At the DFT-r2SCAN level, CsH6InRu (P312, no. 149) shows an EFG V_zz (Cs) of -15.5 ×10²¹ V/m², an EFG asymmetry parameter η at the Cs site of 0.00, a Cs NQCC (absolute value) of 1.28 MHz, a highest Cs NQR frequency of 0.275 MHz, an EFG V_zz (Ru) of -0.107 ×10²¹ V/m² and an EFG asymmetry parameter η at the Ru site of 0.00.

At the DFT-r2SCAN level, Ag5Mg4Pd (C2/m, no. 12) shows an interband part of Im ε(ω) at a photon energy of 3 eV of 6.1 and an interband part of Im ε(ω) at a photon energy of 5 eV of 3.3.

According to r²SCAN+U shifted to the HSE06 gap, O4SeV (P21/c, no. 14) has a direct optical absorption onset E_onset at 1 μm⁻¹ of 3.59 eV, a calculated absorption edge offset above E_g of 0.39 eV, a direct optical absorption onset E_onset at 10 μm⁻¹ of 5.25 eV, a direct optical absorption coefficient α at λ = 589 nm of 0.00 per μm and an ideal solar conversion efficiency of a 0.5 micron thick PV cell without phonon-assisted absorption of 1.1 %.

According to DFT-r2SCAN, CMgMn2 (P63/mmc, no. 194) has a mean net atomic charge of Mg from Bader analysis of 1.38 e, a mean net atomic charge of Mn from Bader analysis of 0.03 e and a mean net atomic charge of C from Bader analysis of -1.44 e.